Simulation summary

tetragonal LiOH in P4/nmm by r2SCAN+D3(BJ) → cell length a 3.486 Å, cell length c 4.116 Å [experiment: a = 3.546, c = 4.334 Å (red PbO type)]